HSE predicts that ordered Mg0.5Hg0.5Te [I-42d, tetragonal] (temperature: 300) has a lattice part of the thermal conductivity parallel to c at 300 K (Boltzmann transport theory, HSE06 hybrid DFT) of 1.17 W m-1 K-1.
r²SCAN gives Y3ScS6 [Pnnm, orthorhombic] a magnetic moment per atom of 0.00 μ_B/atom.
r2SCANh gives Cu2CdGeTe3S [Cm, monoclinic] a formation energy of -0.32 eV per atom.
r²SCAN predicts that MgZn2(AsO4)2 [P21/c, monoclinic] has a lattice thermal conductivity along the most conductive direction at 300 K (BTE, r2SCAN) of 2.68 W m-1 K-1.
Boltzmann equation in r2SCAN predicts that La3ScO6 [R-3, rhombohedral] has a fractional contribution of intermode tunnelling to κph at T = 300 K from the phonon Boltzmann equation in r2SCAN of 7.85 %, a κL,max/κL,min (r2SCAN, 300 K) of 1.14, a lattice thermal conductivity along the least conductive direction at 300 K (r2SCAN) of 4.91 W m-1 K-1, an average frequency-normalised phonon broadening at 300 K at the r2SCAN level of 2.7 % and an orientation-averaged phonon thermal conductivity at 300 K from r²SCAN Boltzmann transport calculations of 5.35 W m-1 K-1.
the Bethe-Salpeter equation for an X-ray absorption spectrum (on r2SCAN's bands) predicts that BeP2 [C2/c] (remark: at one of Be's 2 sites) has a σ_abs at the first Be K-edge XAS peak (BSE) of 3.90 Mb.
r2SCANh gives Ba3HfNb4O15 [P4bm, tetragonal] a calculated bandgap energy of 3.52 eV.
r²SCAN predicts that YCu4P2 [C2/c, monoclinic] (no spin) has a mass density of 6.70 g cm⁻³, an energy of cohesion of 4.35 eV per atom and a total DOS at the Fermi energy of 0.145 per eV per atom.
r²SCAN gives NaSH [P21/m, monoclinic] a calculated Eg^dir of 3.97 eV.
HSE predicts that BaYCuTe3 [Cmcm, orthorhombic] has a calculated Eg^dir of 1.53 eV, a mass density of 5.91 g cm⁻³ and an energy above the convex hull of competing phases of -38 meV atom⁻¹.
AMSET without the carriers' screening of phonons (r2SCAN's bands fitted to HSE06's, with spin-orbit coupling) gives Ga4GeSb2Te [I-42m, tetragonal] an AMSET thermopower at n = 10¹⁹ cm⁻³ and T = 600 K of -222 μV/K, a polar optical phonon scattering rate of electrons in the pure crystal at 600 K of 12.5 per ps, a POP share of the total electron scattering rate at 600 K (pure crystal) of 78 % and an n-type electrical conductivity from AMSET at a carrier density of 10¹⁹ cm⁻³ and T = 600 K of 722 S/cm.
r2SCANh predicts that Sr5Nb4O15 [P-3c1] (remark: without LO-TO splitting) has an ω_max(Γ) of 867 cm^-1.
Eliashberg theory (on r2SCAN's linear response, with PBEsol's spin-orbit correction) gives Na2Sr3Pt [Cmmm, orthorhombic] a γ (r2SCAN, with SOC correction if any) of 8.56 mJ/(mol K²), a r2SCAN superconducting critical temperature from the anisotropic Eliashberg equations with any spin–orbit coupling (SOC) correction applied of 0.0 K, an EPC constant λ of 0.18, a Tc (isotropic Migdal–Eliashberg) of 0.0 K, a r2SCAN λ⟨ω²⟩ with spin-orbit correction where applied of 14 meV² and an α²F-weighted log-average phonon energy from r2SCAN, including any correction for SOC of 6.5 meV.
r²SCAN predicts that Li7TaO6 [P1] (temperature: 300) has a lattice thermal conductivity along the most conductive direction at 300 K (BTE, r2SCAN) of 3.50 W m-1 K-1, an isotopically pure average lattice thermal conductivity at 300 K (r2SCAN, BTE) of 3.22 W m-1 K-1, a r2SCAN BTE 4ph share of heat-carrying phonon scattering at T = 300 K of 16.9 %, a κ-weighted median phonon MFP (r2SCAN, BTE, 300 K) of 23.0 nm, a lattice thermal conductivity κa at 300 K from r2SCAN BTE calculations of 3.33 W m-1 K-1 and a b-axis lattice thermal conductivity at 300 K from the Boltzmann transport equation with r2SCAN of 3.21 W m-1 K-1.
G0W0 from r2SCAN, with spin-orbit coupling where it matters, averaged at 300 K, over all directions predicts that ordered Mg0.5Zn0.5S [Pna21, orthorhombic] (start: r²SCAN, carriers: holes) has an average effective mass of holes in one-shot GW of 1.64 mₑ.
r²SCAN predicts that W3B2 [P4/mbm] has a V/N of 11.5 Å³/atom.
strained cells' stresses (r2SCAN+rVV10) gives Bi2TeS2 [R3m, rhombohedral] a longitudinal modulus used as AMSET input of 62 GPa.
r²SCAN gives ZrTe4 [P4/mcc, tetragonal] a B0 of 28 GPa.
r²SCAN gives UIr2Si2 [I4/mmm, tetragonal] a B0 of 187 GPa.
r²SCAN gives Pt6Si5 [P21/m] an avg. imaginary dielectric constant from band-to-band transitions (800–2500 nm) of 20.7, a mean absorption cross section per unit volume of a small sphere in water at wavelengths from 700 to 1350 nm of 4.2 μm² per μm³ and a mean absorption cross section per unit volume of a small sphere in water at wavelengths from 400 to 700 nm of 10.9 μm² per μm³.
r2SCAN+U predicts that Fe2O(SO4)2 [C2/m, monoclinic] has a mass density of 3.42 g cm⁻³ and an energy above the convex hull of competing phases of 5 meV atom⁻¹.
r²SCAN gives the (10-11) surface of Fe7Co [R-3m, rhombohedral] an E_surf of 2.69 J/m^2.
r²SCAN gives Ag4Au3 [Immm, orthorhombic] a calculated bandgap energy of 0.00 eV.
r2SCAN+U gives the (201) surface of SrMg6MnO8 [P4/mmm] (remark: may be polar) an E_surf of 0.67 J/m^2.